Computed values

amorphous In-Ga-Zn-O (In:Ga:Zn = 2:3:1), O atom (bonded to 2 In and 1 Ga; 3.81 Å from the defect) at an O vacancy holding two H (charge +2; as one H on metal and a hydroxyl; the missing O was bonded to 1 In and 2 Ga; nearest metals Ga at 1.8 Å, In at 2.2 Å, Ga at 2.5 Å, Ga at 3.4 Å and Ga at 3.8 Å) / r2SCAN meta-GGA (remark: not checked against measurements; a learned potential made the glass; without the cell's charged background, about 0.2 eV higher per unit of positive charge; with the core hole its sign may differ) / initial-state O 1s binding-energy shift (relative to its element's mean in the defect-free film) -0.24 eV / initial-state O 1s binding-energy shift (relative to the same atom without the defect) 0.22 eV
amorphous In-Ga oxide (In:Ga = 1:1), O atom (bonded to 2 In and 1 Ga; 3.95 Å from the defect) at interstitial H (charge +1; as a hydroxyl; nearest metals Ga at 2.4 Å, In at 2.6 Å, In at 2.6 Å, In at 2.7 Å and In at 2.9 Å) / r2SCAN meta-GGA (remark: not checked against measurements; a learned potential made the glass; without the cell's charged background, about 0.2 eV higher per unit of positive charge; with the core hole its sign may differ) / initial-state O 1s binding-energy shift (relative to its element's mean in the defect-free film) -0.58 eV / initial-state O 1s binding-energy shift (relative to the same atom without the defect) 0.15 eV
amorphous In-Ga-Zn-O (In:Ga:Zn = 1:4:1), O atom (bonded to 1 In and 3 Ga; 3.07 Å from the defect) at an O vacancy holding one H (charge +1; as H on metal; the missing O was bonded to 1 In, 1 Ga and 1 Zn; nearest metals Ga at 1.9 Å, In at 2.1 Å, Zn at 2.2 Å, Ga at 3.5 Å and Zn at 3.6 Å) / r2SCAN meta-GGA (remark: not checked against measurements; a learned potential made the glass; without the cell's charged background, about 0.2 eV higher per unit of positive charge; with the core hole its sign may differ) / initial-state O 1s binding-energy shift (relative to its element's mean in the defect-free film) 0.79 eV / initial-state O 1s binding-energy shift (relative to the same atom without the defect) 0.11 eV
InGaZnO₄ in the amorphous state, O atom (bonded to 1 In, 1 Ga and 1 Zn; 3.56 Å from the defect) at an O vacancy with one H 2.1 Å away (charge -1; as H on metal; the missing O was bonded to 1 Ga and 2 Zn; the metals nearest to the vacant site are Zn at 1.4 Å, Ga at 1.6 Å, Zn at 2.8 Å, Zn at 3.4 Å and Zn at 3.6 Å) / r2SCAN meta-GGA (remark: not checked against measurements; a learned potential made the glass; metals trap two of the electrons, and in HSE06 such forms are almost never as stable as charge +1; without the cell's charged background, about 0.2 eV higher per unit of positive charge; with the core hole its sign may differ) / initial-state O 1s binding-energy shift (relative to its element's mean in the defect-free film) -0.47 eV / initial-state O 1s binding-energy shift (relative to the same atom without the defect) 0.19 eV